compound; space group; method; remark; average of the 6 shortest interatomic distances from the Mn site [Å]
monoclinic Mn2Ge4SeTe5; #12; DFT-PBEsol; not the ground state; 2.818
monoclinic Mn2RuBi3O9; #12; DFT (r2SCAN); -; 1.978
monoclinic lanthanum manganese oxide (LaMnO3); #12; DFT (r2SCAN); not the ground state; 2.008
monoclinic dimanganese diphosphate (Mn2P2O7); #14; DFT (r2SCAN); -; 2.194
monoclinic Ni7MnAg2Ca2; #6; DFT (r2SCAN); -; 2.491
monoclinic MnAuS2; #13; DFT-PBEsol; -; 2.285
monoclinic MnAu2SiS3Te; #8; DFT-PBEsol; -; 2.683
MnAlCl6; C2/m; r²SCAN+rVV10; -; 2.378
monoclinic Hg3Mn2Se2Te3; #12; DFT (r2SCAN); -; 2.657